Simulation summary

Within ωB97M-V/SMD//B3LYP-D4, the aq. reaction forming Si(OH)3(NH2) plus SiH3(NHSiH3) from NH3 plus Si(OH)3(N(SiH3)2) (1 molar in pure water, molecules treated as undissociated, explicit solvent omitted) (remark: checked against only a few measurements) is found to have a Gibbs energy of reaction at 25 °C of 4.7 kJ/mol and an electronic energy of reaction of 16.3 kJ/mol. Within ωB97M-V/C-PCM//B3LYP-D4, the aq. reaction forming Ta(O)(OH)2(NH2) plus Ta(O)(OH)2(OOH) from H2O2 plus Ta(O)(OH)2(NHTa(O)(OH)2) (1 molar in pure water, molecules treated as undissociated, explicit solvent omitted) (remark: checked against only a few measurements) is found to have a Gibbs energy of reaction at 25 °C of -13.5 kJ/mol. the aqueous reaction H2O + H6O5Si3 (SMILES O[Si]1(O)O[SiH2]O[SiH2]O1) → Si(OH)3(OSiH2OSiH2OH) (1 molar in pure water, molecules treated as undissociated, explicit solvent omitted) was studied in ωB97M-V/C-PCM//B3LYP-D4 (remark: checked against only a few measurements), where its Gibbs energy of reaction at 25 °C equals 12.3 kJ/mol. the aqueous reaction H2O + H16Si10 (SMILES [SiH2]1[SiH]2[SiH2][SiH]3[SiH2][SiH]1[SiH2][SiH]([SiH2]2)[SiH2]3) → H16OSi10 (SMILES O[Si]12[SiH2][SiH]3[SiH2][SiH]([SiH2][SiH]([SiH2]3)[SiH2]1)[SiH2]2) + H2 (undissociated molecules at 1 mol/L in pure water, no explicit solvent) was studied in LC-ωPBE-D3(BJ)/SMD//B3LYP-D4 (remark: checked against only a few measurements), where its Gibbs energy of reaction at 25 °C equals -33.0 kJ/mol. Within r2SCAN-D4/SMD//B3LYP-D4, the aqueous reaction HF + [SiH(OH)(BH3)(SiH3)]⁻ → [SiF(OH)(BH3)(SiH3)]⁻ + H2 (undissociated molecules at 1 mol/L in pure water, no explicit solvent) (remark: ωB97M-V favors borates' fluorination far too much, to judge by measurements; the continuum hydrates HF too weakly; continuum solvation is poor at so high a charge) is found to have a Gibbs energy of reaction at 25 °C of -125.8 kJ/mol. Within ωB97M-V/SMD//B3LYP-D4, the aqueous reaction with reactants HF and SiH2Br(SiH3) and products HBr and SiH2F(SiH3) (1 molar in pure water, molecules treated as undissociated, explicit solvent omitted) (remark: checked against only a few measurements; the continuum hydrates HF too weakly) is found to have a Gibbs energy of reaction at 25 °C of -20.3 kJ/mol and an electronic energy of reaction of -14.0 kJ/mol. Within ωB97M-V/SMD//B3LYP-D4, the aqueous reaction Si(NH2)(OSiH3)3 + H3PO4 → Si(NH2)(OSiH3)2(OP(O)(OH)2) + SiH3(OH) (undissociated molecules at 1 mol/L in pure water, no explicit solvent) (remark: checked against only a few measurements) is found to have a Gibbs energy of reaction at 25 °C of -0.4 kJ/mol and an electronic energy of reaction of -15.1 kJ/mol. Within r2SCAN-D4/SMD//B3LYP-D4, the aqueous reaction with reactants SiH2(CH3)(SiH2OH) and H2O2 and products SiH2(CH3)(OSiH2OH) and H2O (1 molar in pure water, molecules treated as undissociated, explicit solvent omitted) (remark: checked against only a few measurements) is found to have a Gibbs energy of reaction at 25 °C of -538.4 kJ/mol. the aqueous reaction H3PO4 + H6O9Si3 (SMILES O[Si]1(O)O[Si](O)(O)O[Si](O)(O)O1) → Si(OH)2(OP(O)(OH)2)(OSi(OH)2(OSi(OH)3)) (1 molar in pure water, molecules treated as undissociated, explicit solvent omitted) was studied in ωB97M-V/SMD//B3LYP-D4 (remark: checked against only a few measurements), where its Gibbs energy of reaction at 25 °C equals 6.8 kJ/mol and its electronic energy of reaction equals -54.2 kJ/mol. the aqueous reaction with reactants CH3C(O)OOH and Ge(GeH3)4 and products CH3COOH and Ge(GeH3)3(OGeH3) (1 molar in pure water, molecules treated as undissociated, explicit solvent omitted) was studied in r2SCAN-D4/SMD//B3LYP-D4 (remark: checked against only a few measurements), where its Gibbs energy of reaction at 25 °C equals -316.9 kJ/mol. the aqueous reaction with reactants S(O)2(OH)(OOH) and SiH2(SiH3)2 and products H2SO4 and SiH2(SiH3)(OSiH3) (1 molar in pure water, molecules treated as undissociated, explicit solvent omitted) was studied in PBE0-D3(BJ)/SMD//B3LYP-D4 (remark: checked against only a few measurements), where its Gibbs energy of reaction at 25 °C equals -485.3 kJ/mol. the aqueous reaction HF + SiF(CH2SiH3)3 → SiH3(CH3) + SiF2(CH2SiH3)2 (undissociated molecules at 1 mol/L in pure water, no explicit solvent) was studied in DLPNO-CCSD(T)/CBS//B3LYP-D4 plus ωB97M-V/SMD solvation (remark: checked against only a few measurements; the continuum hydrates HF too weakly), where its Gibbs energy of reaction at 25 °C equals -130.5 kJ/mol.